Calculated properties

Al<sub>2</sub>InGaO<sub>6</sub> (R3, No. 146) by B3LYP (remark: doubtful: it includes the strain energy of another functional's geometry) -> enthalpy of mixing ΔH<sub>mix</sub> from the R3c end members AlInO<sub>3</sub> and AlGaO<sub>3</sub> 15.60 meV per atom